Relaxed structures from a DFT study of these cases:
- C on N's site with added H near the interface of Si3N4 on the polar faces of GaN
- C on N's site near the interface of Si3N4 on the polar faces of GaN

They can include metastable forms and reference structures, such as a clean host or a free molecule. Learned potentials proposed many of the starting structures, and made any amorphous part.

A periodic cell (CGa75H21N145Si50, charge -1), relaxed in r2SCAN:
292
Lattice="11.4786 0 0 -0.4415 11.4701 0 -0.2932 -0.2245 23.9293" pbc="T T T"
H 7.242 10.31 0.017
N 10.163 1.233 0.441
N 0.034 6.63 0.542
N 9.184 4.405 0.683
N 1.687 0.434 0.833
N 6.994 1.967 0.786
N 3.839 2.715 0.838
N 0.764 3.566 0.835
N 6.133 4.981 0.761
N 2.168 8.858 0.824
N 10.541 9.637 0.775
N 4.303 11.093 0.78
N 3.058 5.777 0.852
N 8.305 7.357 0.919
N 5.264 8.08 0.884
N 7.418 10.407 1.005
Ga 8.737 2.499 1.252
Ga 10.136 7.842 1.344
Ga 9.234 10.974 1.313
Ga 6.53 0.277 1.447
Ga 0.405 1.679 1.361
Ga 5.694 3.171 1.407
Ga 10.952 4.875 1.418
Ga 4.751 6.263 1.409
Ga 1.787 7.03 1.363
Ga 0.843 10.185 1.383
Ga 3.371 0.903 1.456
Ga 2.585 4.089 1.465
Ga 7.847 5.562 1.456
Ga 3.917 9.34 1.489
Ga 6.998 8.617 1.551
N 0.357 1.743 3.334
N 8.797 2.504 3.263
N 10.97 4.833 3.332
N 1.697 7.092 3.343
N 10.109 7.849 3.3
N 9.222 10.941 3.287
N 6.532 0.2 3.394
N 3.473 0.95 3.402
N 5.655 3.26 3.362
N 2.571 4.005 3.404
N 7.876 5.55 3.371
N 4.814 6.318 3.373
N 3.909 9.367 3.404
N 0.818 10.126 3.353
N 7.002 8.616 3.451
Ga 1.682 0.451 3.993
Ga 10.092 1.238 3.994
Ga 7.013 1.998 3.964
Ga 3.902 2.737 4.031
Ga 0.804 3.511 4.002
Ga 9.213 4.268 3.979
Ga 6.101 5.032 4.016
Ga 3.026 5.81 3.988
Ga -0.049 6.603 4.011
Ga 8.352 7.337 4.009
Ga 2.122 8.864 4.022
Ga 10.533 9.651 3.972
Ga 7.458 10.431 4.002
Ga 5.228 8.084 4.052
Ga 4.345 11.159 4.056
N 7.008 1.991 5.927
N 9.22 4.273 5.92
N 6.111 5.034 5.948
N 3.024 5.807 5.946
N -0.06 6.58 5.948
N 8.345 7.346 5.938
N 10.531 9.654 5.922
N 7.457 10.421 5.944
N 1.688 0.459 5.96
N 10.094 1.225 5.953
N 3.903 2.745 5.976
N 0.811 3.512 5.952
N 5.223 8.096 5.976
N 2.13 8.878 5.966
N 4.344 11.161 5.995
Ga 6.562 0.21 6.603
Ga 3.447 0.967 6.626
Ga 0.38 1.734 6.63
Ga 8.765 2.496 6.591
Ga 5.675 3.249 6.598
Ga 2.578 4.027 6.607
Ga 10.979 4.793 6.596
Ga 7.885 5.553 6.554
Ga 4.788 6.303 6.606
Ga 1.712 7.087 6.599
Ga 10.108 7.879 6.59
Ga 7.003 8.629 6.566
Ga 3.897 9.371 6.617
Ga 0.807 10.151 6.627
Ga 9.216 10.91 6.615
N 8.761 2.497 8.537
N 5.667 3.24 8.542
N 10.992 4.795 8.541
N 7.88 5.553 8.466
N 4.795 6.293 8.547
N 1.723 7.09 8.535
N 10.13 7.909 8.511
N 6.988 8.64 8.482
N 6.548 0.199 8.557
N 3.445 0.971 8.575
N 0.389 1.732 8.598
N 2.578 4.024 8.56
N 3.893 9.36 8.55
N 0.819 10.153 8.592
N 9.216 10.907 8.57
Ga 9.199 4.311 9.138
Ga -0.058 6.612 9.149
Ga 8.338 7.359 9.137
Ga 10.085 1.226 9.201
Ga 6.995 1.982 9.193
Ga 3.899 2.755 9.22
Ga 0.831 3.522 9.249
Ga 6.144 5.024 9.166
Ga 3.021 5.807 9.207
Ga 5.249 8.089 9.151
Ga 2.136 8.861 9.229
Ga 7.44 10.387 9.195
Ga 4.32 11.144 9.179
Ga 1.706 0.445 9.289
Ga 10.544 9.665 9.291
C 8.354 7.384 11.034
N 10.066 1.239 11.14
N 9.204 4.313 11.057
N 6.135 4.97 11.114
N 3.021 5.804 11.15
N -0.026 6.634 11.065
N 5.227 8.064 11.084
N 4.272 11.103 11.114
N 6.989 1.967 11.159
N 3.892 2.757 11.173
N 0.829 3.532 11.243
N 2.145 8.84 11.185
N 7.413 10.424 11.156
N 1.721 0.438 11.269
N 10.578 9.756 11.323
Ga 6.473 0.164 11.716
Ga 8.775 2.559 11.705
Ga 10.952 4.88 11.65
Ga 7.882 5.65 11.712
Ga 4.817 6.26 11.703
Ga 10.073 7.894 11.736
Ga 7.02 8.577 11.703
Ga 5.665 3.222 11.771
Ga 1.687 7.051 11.822
Ga 3.93 9.289 11.753
Ga 9.127 10.985 11.847
Ga 3.489 0.97 11.864
Ga 0.35 1.717 11.852
Ga 2.606 4.059 11.921
Ga 0.925 10.109 12.006
H 3.768 1.123 13.447
H 0.212 1.531 13.393
N 6.096 -0.009 13.55
N 8.94 2.945 13.562
N 10.787 5.2 13.591
N 5.013 6.109 13.607
N 6.979 8.314 13.632
N 8.066 5.771 13.67
N 10.015 7.832 13.66
N 2.957 4.271 13.802
N 1.411 7.118 13.752
N 4.058 8.681 13.757
N 9.02 -0.012 13.94
N 5.58 3.131 13.872
H -0.019 4.534 13.997
N 1.572 9.811 13.968
H 6.554 3.38 14.083
Si 9.14 4.573 14.091
Si 8.404 7.423 14.142
H 4.261 9.621 14.132
Si 5.502 7.616 14.202
Si -0.216 6.837 14.269
Si 4.564 4.652 14.353
H 0.448 2.658 14.45
Si 2.387 8.331 14.485
H 9.318 10.953 14.477
Si 5.6 1.324 14.575
Si 6.955 11.155 14.614
Si 8.831 1.702 14.714
N 0.556 3.391 15.159
N 7.252 1.36 15.286
Si 2.179 3.9 15.266
Si 0.895 10.589 15.257
N 1.52 0.797 15.511
N 10.671 10.636 15.687
N 9.208 4.317 15.761
N 4.654 0.449 15.911
N 10.096 1.827 15.916
N 3.367 2.73 15.854
N 5.691 7.637 15.921
N 8.473 7.855 15.866
N 6.586 10.167 15.938
N -0.379 6.778 16.027
N 4.712 4.824 16.091
Si 10.617 3.451 16.175
N 2.804 8.036 16.183
Si -0.103 0.797 16.282
Si 3.021 1.167 16.282
H 9.053 5.114 16.363
N 1.958 5.245 16.404
Si 7.04 8.578 16.439
Si 9.809 7.577 16.898
Si 4.376 7.921 16.91
N 1.292 10.027 16.906
Si 5.271 10.856 16.92
Si 4.541 3.332 16.98
H 6.42 2.046 17.06
Si 3.453 5.385 17.204
Si 0.505 5.743 17.157
Si -0.361 10.191 17.304
N 4.25 9.571 17.544
N 11.079 4.196 17.62
Si 2.513 9.161 17.606
N 5.699 2.352 17.721
H 6.813 6.038 17.841
N 2.594 1.343 17.933
N 10.311 8.906 17.949
N -0.143 0.309 18.011
N 9.402 6.428 18.096
N 4.065 6.688 18.11
N 6.861 0.113 18.179
N 3.503 3.993 18.203
N 7.089 8.759 18.158
H 2.041 0.604 18.341
H 8.757 2.127 18.627
N 0.611 6.734 18.599
Si 7.931 5.984 18.796
Si 2.672 2.724 18.935
Si 7.376 10.35 18.882
N 9.64 2.196 19.128
Si 10.064 3.877 19.052
Si 5.922 1.266 19.151
N 8.356 4.418 19.338
N 2.11 8.841 19.344
Si 10.363 0.676 19.422
Si 10.57 6.503 19.376
N 8.982 10.662 19.512
Si 10.116 9.287 19.648
Si 6.505 8.118 19.72
Si 4.279 6.269 19.828
Si 1.609 7.259 19.948
N 4.98 -0.07 19.955
N 1.296 3.02 19.965
N 3.806 2.297 20.13
N 10.927 4.967 20.082
N 5.432 4.895 20.172
N 2.569 5.851 20.282
N 7.502 6.853 20.252
N 9.905 7.763 20.325
N 4.899 7.916 20.28
N 6.642 9.747 20.321
N 6.399 2.467 20.371
Si 7.117 4.03 20.437
N 2.144 0.311 20.513
Si 1.124 4.646 20.614
N -0.025 9.881 20.609
Si 1.72 10.056 20.589
Si 3.777 0.736 20.797
Si 4.896 3.361 20.756
Si 4.784 9.731 20.805
N 10.99 0.931 21.138
Si 1.131 1.592 21.055
H -0.385 10.696 21.122
Si 8.697 7.366 21.473
H 0.169 8.227 21.528
N 0.71 7.362 21.57
N 3.141 9.87 21.682
Si 7.263 10.089 21.918
N 8.365 0.281 22.149
N 7.366 4.296 22.175
N 0.775 4.824 22.324
N 8.208 8.741 22.322
N 4.519 3.633 22.415
N 9.549 6.021 22.366
N 5.533 10.143 22.407
H 7.567 0.817 22.513
N 4.08 0.935 22.474
Si 9.806 1.255 22.502
N 1.677 2.297 22.538
N 10.123 3.03 22.52
H 5.497 6.117 22.562
Si -0.16 6.233 22.652
Si 8.971 4.392 22.838
Si 5.789 4.719 22.942
Si 3.429 2.402 23.047
Si 0.382 3.348 23.044
Si 4.053 10.824 22.961
H 1.932 8.631 23.731
H 10.177 9.398 23.683
H 7.958 7.287 23.838
H 5.008 7.912 23.794

A periodic cell (CGa75H21N145Si50, net moment 1 μB), relaxed in r2SCAN:
292
Lattice="11.4786 0 0 -0.4415 11.4701 0 -0.2932 -0.2245 23.9293" pbc="T T T"
H 7.247 10.3 0.022
N 10.164 1.23 0.443
N 0.036 6.628 0.544
N 9.186 4.403 0.685
N 1.69 0.432 0.838
N 6.996 1.963 0.794
N 3.841 2.713 0.84
N 0.765 3.565 0.836
N 6.134 4.979 0.765
N 2.173 8.856 0.828
N 10.543 9.635 0.78
N 4.305 11.091 0.784
N 3.061 5.774 0.86
N 8.307 7.354 0.926
N 5.268 8.078 0.891
N 7.421 10.403 1.011
Ga 8.741 2.496 1.25
Ga 10.139 7.839 1.344
Ga 9.236 10.971 1.314
Ga 6.533 0.272 1.448
Ga 0.407 1.677 1.358
Ga 5.695 3.168 1.406
Ga 10.954 4.873 1.416
Ga 4.755 6.261 1.411
Ga 1.789 7.029 1.362
Ga 0.847 10.182 1.382
Ga 3.375 0.9 1.456
Ga 2.586 4.085 1.465
Ga 7.849 5.559 1.458
Ga 3.921 9.337 1.492
Ga 7.002 8.613 1.556
N 0.361 1.739 3.336
N 8.801 2.499 3.266
N 10.973 4.829 3.334
N 1.701 7.089 3.347
N 10.113 7.845 3.306
N 9.225 10.936 3.293
N 6.539 0.193 3.401
N 3.479 0.945 3.406
N 5.658 3.255 3.366
N 2.575 4.001 3.407
N 7.879 5.545 3.377
N 4.819 6.316 3.38
N 3.916 9.361 3.411
N 0.823 10.122 3.356
N 7.008 8.61 3.46
Ga 1.687 0.448 3.988
Ga 10.097 1.234 3.99
Ga 7.017 1.992 3.959
Ga 3.905 2.732 4.027
Ga 0.808 3.507 3.997
Ga 9.218 4.262 3.974
Ga 6.104 5.026 4.013
Ga 3.03 5.805 3.983
Ga -0.043 6.598 4.007
Ga 8.358 7.332 4.009
Ga 2.128 8.86 4.02
Ga 10.538 9.647 3.968
Ga 7.462 10.424 4.005
Ga 5.236 8.08 4.057
Ga 4.349 11.155 4.057
N 7.013 1.981 5.93
N 9.226 4.265 5.922
N 3.029 5.803 5.947
N 8.354 7.336 5.948
N 10.538 9.65 5.925
N 1.694 0.455 5.96
N 10.099 1.218 5.955
N 3.905 2.739 5.977
N 0.815 3.508 5.953
N 6.114 5.026 5.952
N -0.053 6.575 5.95
N 5.237 8.091 5.992
N 2.139 8.873 5.969
N 7.462 10.407 5.959
N 4.35 11.155 6
Ga 7.889 5.538 6.539
Ga 6.568 0.201 6.601
Ga 3.452 0.962 6.621
Ga 0.385 1.729 6.624
Ga 8.769 2.487 6.583
Ga 5.678 3.238 6.589
Ga 2.582 4.022 6.6
Ga 10.985 4.787 6.588
Ga 4.791 6.296 6.601
Ga 1.72 7.083 6.593
Ga 10.12 7.876 6.578
Ga 7.018 8.614 6.574
Ga 3.904 9.366 6.615
Ga 0.817 10.149 6.619
Ga 9.224 10.906 6.61
N 8.763 2.489 8.537
N 5.669 3.227 8.54
N 10.994 4.794 8.543
N 7.879 5.536 8.463
N 4.796 6.287 8.549
N 1.729 7.089 8.535
N 10.139 7.908 8.511
N 7.016 8.611 8.524
N 6.558 0.182 8.564
N 3.453 0.963 8.576
N 0.394 1.729 8.598
N 2.58 4.019 8.559
N 3.907 9.351 8.556
N 0.829 10.151 8.591
N 9.222 10.904 8.573
Ga 9.205 4.296 9.121
Ga 6.132 5.009 9.149
Ga -0.046 6.609 9.136
Ga 8.379 7.309 9.091
Ga 10.091 1.225 9.195
Ga 6.997 1.972 9.186
Ga 3.898 2.748 9.215
Ga 0.833 3.519 9.242
Ga 3.019 5.801 9.2
Ga 5.252 8.077 9.153
Ga 2.144 8.86 9.224
Ga 7.455 10.381 9.196
Ga 4.325 11.138 9.177
Ga 1.713 0.445 9.285
Ga 10.557 9.675 9.279
N 9.18 4.354 11.049
C 8.364 7.393 11.027
N 10.061 1.257 11.135
N 6.102 4.961 11.103
N 2.999 5.808 11.147
N -0.055 6.659 11.058
N 5.242 8.052 11.091
N 4.279 11.098 11.115
N 6.989 1.959 11.156
N 3.882 2.758 11.171
N 0.815 3.545 11.24
N 2.149 8.843 11.184
N 7.434 10.394 11.165
N 1.725 0.447 11.269
N 10.589 9.79 11.322
Ga 10.945 4.895 11.645
Ga 6.476 0.156 11.719
Ga 8.767 2.572 11.697
Ga 7.805 5.615 11.711
Ga 4.788 6.254 11.711
Ga 10.107 7.963 11.741
Ga 5.651 3.204 11.777
Ga 1.677 7.063 11.822
Ga 6.984 8.595 11.766
Ga 3.931 9.29 11.76
Ga 3.492 0.971 11.865
Ga 0.349 1.726 11.852
Ga 2.595 4.06 11.925
Ga 9.134 11.012 11.87
Ga 0.944 10.127 12.015
H 3.786 1.125 13.448
H 0.204 1.528 13.389
N 6.101 -0.018 13.55
N 8.938 2.96 13.549
N 10.787 5.215 13.581
N 8.075 5.792 13.628
N 5.018 6.102 13.607
N 10.006 7.845 13.648
N 6.97 8.308 13.645
N 1.404 7.131 13.746
N 2.951 4.276 13.8
N 4.056 8.681 13.757
N 9.024 -0.004 13.934
N 5.575 3.129 13.864
H -0.02 4.548 13.994
N 1.571 9.822 13.966
H 6.548 3.373 14.083
Si 9.148 4.584 14.073
H 4.263 9.618 14.137
Si 8.404 7.438 14.153
Si 5.487 7.609 14.217
Si -0.217 6.847 14.271
H 0.441 2.666 14.446
Si 4.557 4.646 14.358
Si 2.382 8.34 14.491
H 9.324 10.972 14.483
Si 5.587 1.317 14.571
Si 6.958 11.166 14.622
Si 8.827 1.717 14.708
N 0.545 3.407 15.145
N 7.248 1.369 15.274
Si 2.171 3.904 15.267
Si 0.889 10.6 15.256
N 1.512 0.808 15.507
N 9.199 4.338 15.742
N 10.664 10.644 15.681
N 3.362 2.733 15.848
N 4.649 0.449 15.905
N 10.09 1.84 15.907
N 5.687 7.64 15.926
N 8.469 7.855 15.866
N 6.586 10.17 15.936
N -0.386 6.788 16.021
N 4.709 4.825 16.089
Si 10.608 3.464 16.168
N 2.799 8.041 16.18
Si -0.111 0.806 16.283
Si 3.014 1.172 16.281
H 9.041 5.127 16.355
N 1.953 5.251 16.4
Si 7.035 8.582 16.448
Si 9.806 7.582 16.905
Si 4.369 7.924 16.917
N 1.285 10.031 16.9
Si 5.268 10.86 16.925
Si 4.536 3.333 16.981
H 6.419 2.051 17.064
Si 3.448 5.386 17.206
Si 0.501 5.749 17.156
Si -0.369 10.198 17.302
N 4.244 9.575 17.541
N 11.068 4.205 17.612
Si 2.505 9.168 17.608
N 5.693 2.351 17.72
H 6.81 6.043 17.842
N 2.591 1.345 17.93
N 10.304 8.913 17.947
N -0.151 0.317 18.006
N 9.398 6.431 18.094
N 4.059 6.689 18.11
N 6.855 0.115 18.178
N 3.496 3.993 18.2
N 7.086 8.761 18.16
H 2.048 0.603 18.344
N 0.606 6.741 18.593
H 8.739 2.133 18.656
Si 7.926 5.987 18.798
Si 2.67 2.723 18.938
Si 7.372 10.354 18.886
N 9.639 2.2 19.126
Si 10.059 3.88 19.053
Si 5.915 1.268 19.155
N 8.353 4.42 19.337
N 2.105 8.845 19.342
Si 10.36 0.681 19.424
Si 10.567 6.505 19.377
N 8.979 10.666 19.51
Si 6.503 8.119 19.726
Si 10.111 9.291 19.651
Si 4.276 6.269 19.832
Si 1.606 7.262 19.947
N 4.978 -0.071 19.956
N 1.295 3.02 19.965
N 3.81 2.295 20.126
N 10.927 4.969 20.078
N 5.428 4.895 20.171
N 2.565 5.852 20.278
N 7.499 6.854 20.253
N 9.901 7.765 20.323
N 4.895 7.917 20.278
N 6.64 9.748 20.323
N 6.399 2.468 20.371
Si 7.115 4.032 20.439
N 2.142 0.313 20.511
Si 1.124 4.646 20.615
N -0.028 9.884 20.607
Si 1.717 10.058 20.59
Si 3.776 0.734 20.8
Si 4.895 3.362 20.758
Si 4.781 9.731 20.809
N 10.989 0.931 21.138
Si 1.13 1.592 21.056
H -0.388 10.698 21.121
Si 8.696 7.367 21.475
H 0.165 8.228 21.527
N 0.706 7.363 21.567
N 3.138 9.871 21.683
Si 7.261 10.09 21.922
N 8.364 0.281 22.151
N 7.365 4.296 22.176
N 0.775 4.824 22.324
N 8.207 8.742 22.325
N 4.518 3.632 22.417
N 9.549 6.022 22.366
N 5.531 10.142 22.41
H 7.564 0.82 22.507
N 4.079 0.934 22.476
Si 9.805 1.255 22.502
N 1.677 2.296 22.538
N 10.123 3.03 22.521
H 5.497 6.117 22.566
Si -0.16 6.233 22.652
Si 8.971 4.391 22.839
Si 5.788 4.719 22.945
Si 3.429 2.401 23.049
Si 0.382 3.348 23.044
Si 4.052 10.823 22.964
H 1.939 8.63 23.735
H 10.179 9.396 23.688
H 7.959 7.283 23.844
H 5.013 7.91 23.801

A periodic cell (CGa75H21N145Si50, charge +1), relaxed in r2SCAN:
292
Lattice="11.4786 0 0 -0.4415 11.4701 0 -0.2932 -0.2245 23.9293" pbc="T T T"
H 7.244 10.296 0.017
N 10.171 1.224 0.439
N 0.042 6.623 0.54
N 9.192 4.396 0.682
N 7 1.958 0.788
N 3.848 2.708 0.837
N 0.77 3.559 0.834
N 6.139 4.973 0.758
N 2.178 8.851 0.819
N 10.548 9.63 0.771
N 4.31 11.086 0.78
N 1.694 0.433 0.866
N 3.062 5.768 0.885
N 8.311 7.348 0.918
N 5.272 8.073 0.882
N 7.425 10.398 1.005
Ga 8.745 2.491 1.251
Ga 10.139 7.835 1.341
Ga 9.239 10.964 1.311
Ga 6.54 0.267 1.448
Ga 0.398 1.682 1.366
Ga 5.703 3.165 1.408
Ga 10.956 4.869 1.417
Ga 4.773 6.259 1.408
Ga 1.782 7.032 1.367
Ga 0.847 10.167 1.378
Ga 3.395 0.898 1.461
Ga 2.586 4.065 1.469
Ga 7.856 5.553 1.455
Ga 3.927 9.332 1.489
Ga 7.008 8.608 1.552
N 0.365 1.734 3.335
N 8.804 2.495 3.262
N 10.977 4.824 3.332
N 1.705 7.083 3.342
N 10.118 7.84 3.299
N 0.827 10.12 3.347
N 9.23 10.932 3.286
N 6.542 0.191 3.396
N 3.482 0.941 3.404
N 5.663 3.251 3.363
N 2.579 3.997 3.404
N 7.883 5.54 3.371
N 4.82 6.309 3.371
N 3.918 9.358 3.405
N 7.01 8.605 3.453
Ga 1.69 0.444 3.991
Ga 10.098 1.228 3.99
Ga 7.022 1.988 3.961
Ga 3.912 2.728 4.029
Ga 0.81 3.504 4
Ga 9.22 4.258 3.975
Ga 6.11 5.021 4.012
Ga 3.034 5.801 3.987
Ga -0.043 6.593 4.008
Ga 8.361 7.327 4.005
Ga 2.132 8.857 4.018
Ga 10.54 9.642 3.965
Ga 7.466 10.42 3.999
Ga 5.238 8.076 4.05
Ga 4.355 11.149 4.055
N 7.016 1.98 5.928
N 9.228 4.263 5.92
N 6.118 5.024 5.949
N 3.032 5.798 5.946
N -0.051 6.571 5.947
N 8.355 7.335 5.939
N 10.542 9.646 5.919
N 7.465 10.408 5.948
N 1.697 0.45 5.958
N 10.103 1.216 5.951
N 3.91 2.736 5.976
N 0.819 3.503 5.952
N 5.234 8.086 5.981
N 2.139 8.869 5.964
N 4.353 11.152 5.996
Ga 7.893 5.541 6.543
Ga 6.572 0.199 6.596
Ga 3.455 0.957 6.62
Ga 0.388 1.724 6.623
Ga 8.773 2.486 6.583
Ga 5.683 3.237 6.59
Ga 2.585 4.018 6.601
Ga 10.987 4.783 6.588
Ga 4.795 6.292 6.6
Ga 1.721 7.079 6.592
Ga 10.119 7.872 6.578
Ga 7.016 8.614 6.559
Ga 3.905 9.361 6.609
Ga 0.817 10.143 6.619
Ga 9.227 10.902 6.605
N 8.769 2.488 8.535
N 5.674 3.227 8.541
N 10.999 4.788 8.541
N 7.885 5.542 8.465
N 4.8 6.282 8.549
N 1.731 7.082 8.534
N 10.138 7.903 8.507
N 7.003 8.622 8.493
N 3.904 9.348 8.549
N 6.559 0.183 8.558
N 3.455 0.96 8.575
N 0.399 1.723 8.597
N 2.586 4.014 8.56
N 0.83 10.145 8.59
N 9.226 10.9 8.567
Ga 9.208 4.298 9.122
Ga -0.049 6.604 9.135
Ga 8.359 7.336 9.109
Ga 5.254 8.077 9.142
Ga 10.095 1.219 9.191
Ga 7.004 1.968 9.181
Ga 3.905 2.744 9.211
Ga 0.838 3.512 9.239
Ga 6.144 5.01 9.151
Ga 3.024 5.796 9.197
Ga 2.145 8.853 9.219
Ga 7.456 10.377 9.181
Ga 4.329 11.133 9.169
Ga 1.716 0.438 9.282
Ga 10.556 9.662 9.276
C 8.373 7.374 11.024
N 10.072 1.241 11.133
N 9.197 4.331 11.05
N 6.128 4.957 11.108
N -0.035 6.638 11.059
N 5.241 8.047 11.084
N 4.284 11.089 11.109
N 6.999 1.948 11.154
N 3.895 2.748 11.173
N 0.83 3.531 11.243
N 3.015 5.797 11.151
N 2.154 8.832 11.181
N 7.438 10.389 11.152
N 1.731 0.434 11.269
N 10.588 9.761 11.321
Ga 10.955 4.88 11.641
Ga 6.483 0.144 11.708
Ga 8.777 2.557 11.696
Ga 7.846 5.625 11.712
Ga 4.809 6.247 11.699
Ga 10.095 7.918 11.738
Ga 7.001 8.573 11.726
Ga 3.934 9.282 11.749
Ga 5.669 3.201 11.764
Ga 1.687 7.051 11.815
Ga 3.5 0.959 11.859
Ga 0.356 1.713 11.852
Ga 2.609 4.048 11.909
Ga 9.141 10.991 11.855
Ga 0.939 10.11 12.002
H 3.804 1.118 13.445
H 0.214 1.529 13.392
N 6.114 -0.034 13.542
N 8.943 2.948 13.551
N 10.794 5.202 13.582
N 8.079 5.779 13.648
N 5.032 6.092 13.607
N 6.983 8.299 13.63
N 1.422 7.105 13.748
N 10.021 7.828 13.656
N 2.98 4.27 13.811
N 4.066 8.667 13.754
N 9.037 -0.018 13.93
N 5.593 3.117 13.869
H -0.015 4.532 13.989
N 1.573 9.796 13.963
H 6.572 3.353 14.076
Si 9.158 4.57 14.08
H 4.271 9.607 14.131
Si 8.416 7.431 14.155
Si 5.501 7.609 14.211
Si -0.207 6.831 14.274
H 0.459 2.662 14.446
Si 4.599 4.631 14.367
Si 2.395 8.324 14.485
H 9.338 10.954 14.473
Si 5.608 1.302 14.557
Si 6.973 11.148 14.611
Si 8.842 1.7 14.703
N 0.558 3.401 15.149
N 7.261 1.351 15.269
Si 2.173 3.914 15.281
Si 0.896 10.58 15.253
N 1.525 0.79 15.498
N 9.211 4.324 15.75
N 10.673 10.631 15.681
N 4.661 0.451 15.895
N 10.104 1.829 15.904
N 3.358 2.74 15.852
N 5.699 7.63 15.922
N 8.479 7.85 15.867
N 6.594 10.158 15.929
N -0.371 6.777 16.025
N 4.733 4.815 16.096
Si 10.618 3.451 16.172
N 2.814 8.027 16.18
Si -0.101 0.792 16.279
Si 3.024 1.161 16.266
H 9.052 5.116 16.359
N 1.969 5.253 16.408
Si 7.046 8.572 16.449
Si 9.818 7.573 16.904
Si 4.385 7.914 16.915
N 1.294 10.016 16.898
Si 5.282 10.858 16.916
Si 4.555 3.326 16.983
H 6.433 2.038 17.062
Si 3.467 5.382 17.212
Si 0.508 5.743 17.162
Si -0.359 10.187 17.302
N 4.248 9.572 17.525
N 11.085 4.195 17.615
Si 2.511 9.156 17.61
N 5.699 2.331 17.715
H 6.825 6.032 17.839
N 2.6 1.339 17.917
N 10.315 8.902 17.948
N -0.135 0.307 18.004
N 9.412 6.422 18.096
N 4.078 6.684 18.111
N 6.861 0.103 18.174
N 3.508 3.982 18.195
N 7.092 8.752 18.16
H 2.019 0.61 18.306
N 0.618 6.733 18.599
H 8.748 2.124 18.661
Si 7.939 5.977 18.798
Si 2.683 2.71 18.936
Si 7.382 10.345 18.885
N 9.652 2.191 19.124
Si 10.071 3.87 19.054
Si 5.92 1.254 19.157
N 8.368 4.412 19.338
N 2.119 8.834 19.341
Si 10.37 0.671 19.421
Si 10.579 6.499 19.382
N 8.989 10.658 19.506
Si 6.516 8.111 19.727
Si 10.121 9.283 19.65
Si 4.292 6.262 19.835
Si 1.619 7.252 19.95
N 4.988 -0.088 19.955
N 1.316 3.011 19.97
N 3.835 2.276 20.108
N 10.947 4.96 20.078
N 5.44 4.885 20.164
N 2.58 5.843 20.277
N 7.512 6.846 20.252
N 9.911 7.757 20.326
N 4.907 7.909 20.28
N 6.652 9.74 20.324
N 6.413 2.458 20.364
Si 7.13 4.021 20.438
N 2.153 0.305 20.503
Si 1.144 4.638 20.616
N -0.017 9.874 20.605
Si 1.728 10.05 20.587
Si 3.786 0.721 20.796
Si 4.907 3.351 20.753
Si 4.793 9.719 20.811
N 10.998 0.921 21.136
Si 1.138 1.579 21.055
H -0.378 10.687 21.121
Si 8.705 7.358 21.478
H 0.179 8.22 21.527
N 0.717 7.353 21.565
N 3.146 9.863 21.681
Si 7.272 10.082 21.922
N 8.372 0.274 22.148
N 7.373 4.287 22.173
N 0.79 4.815 22.325
N 8.217 8.734 22.325
N 4.522 3.624 22.409
N 9.56 6.01 22.361
N 5.54 10.133 22.409
H 7.573 0.811 22.509
N 4.086 0.926 22.471
Si 9.811 1.247 22.5
N 1.681 2.279 22.542
N 10.132 3.022 22.517
H 5.499 6.106 22.556
Si -0.151 6.224 22.652
Si 8.978 4.382 22.837
Si 5.796 4.711 22.939
Si 3.439 2.391 23.046
Si 0.386 3.337 23.043
Si 4.062 10.816 22.962
H 1.944 8.622 23.727
H 10.179 9.387 23.679
H 7.961 7.279 23.837
H 5.019 7.907 23.792
